Within r²SCAN+rVV10, Rb2OSeCl4 (Cmcm) is found to have an electron density of states mass of 3.8 m_e, an effective density of conduction states at 300 K of 1.9e+20 per cm³, a distance to the next conduction band of 0.02 eV, a hole mass of 3.8 m_e, a hole density of states mass of 9.2 m_e and an effective density of valence states at 300 K of 7e+20 per cm³.
Within DFT (r2SCAN), AlNiSc (Pnma) (remark: metallic, and in good metals electrons carry most of the heat) is found to have a bulk over shear modulus of 2.79, a longitudinal sound speed of 6.13 km/s, a transverse sound speed of 3.02 km/s, a mean sound speed of 3.39 km/s, a Debye temperature of 403 K and a minimum lattice thermal conductivity of 1.1 W/(m K).
CuInHfS3 (Cmcm) was studied in DFT (r2SCAN), where its electrons per atom (filled shells, S 3p) equals 4.7 and its band centre from the valence band top (filled shells, S 3p) equals -3.59 eV.
Within DFT (r2SCAN), La2Cu4AlSi3 (P-4m2) is found to have a mean Bader basin volume (La) of 20.8 Å³, a mean Bader basin volume (Cu) of 16.3 Å³, a mean Bader basin volume (Al) of 10.4 Å³ and a mean Bader basin volume (Si) of 18.7 Å³.
Within r²SCAN+rVV10, SnBa3S5 (I4/mcm) is found to have an electrons per atom (filled shells, Ba 5p) of 6.0, a band centre from the valence band top (filled shells, Ba 5p) of -12.58 eV, an electrons per atom (filled shells, Sn 5s) of 1.1, a band centre from the valence band top (filled shells, Sn 5s) of -9.34 eV, an electrons per atom (filled shells, Sn 5p) of 2.1 and an electrons per atom (filled shells, S 3p) of 5.1.
Within hybrid DFT (HSE06), MgHg4S5 (I-4m2) is found to have a computed band gap of 0.96 eV.
Ta4Ni3Te16 (C2/m) was studied in r²SCAN+rVV10, where its resistivity times mean free path along worst axis equals 507 ×10⁻¹⁶ Ω m².
Within DFT (r2SCAN), SnCa4Sb (P4/mmm) is found to have a field gradient Vzz (Sb) of -1.04 ×10²¹ V/m², a field gradient's asymmetry (Sb) of 0.00, a quadrupole coupling size (Sb) of 13.7 MHz and a highest NQR line (Sb) of 4.10 MHz.
Within r²SCAN+rVV10 shifted to the HSE06 gap, C16H17ClO (P-1) is found to have a refractive index at long wavelengths of 1.78, an electronic permittivity of 3.17, a refractive index at 589 nm of 1.83, a birefringence at long wavelengths of 0.367, a birefringence at 589 nm of 0.434 and a Abbe number of 21.
VSnTl2F6 (Pmmn) was studied in r²SCAN+U, where its net magnetic moment equals 0.30 μB per atom.
Within r²SCAN+U shifted to the HSE06 gap, SnMnF6 (R-3) is found to have an onset of direct absorption at 1 per μm of 4.67 eV, a computed onset above band gap of 0.60 eV, an onset of direct absorption at 10 per μm of 5.56 eV, a direct absorption at 589 nm of 0.00 per μm and an efficiency of an ideal solar cell 0.5 μm thick by direct absorption of 0.0 %.
CsNpP2O8 (P-3) was studied in r²SCAN+U, where its formation energy equals -2.74 eV per atom.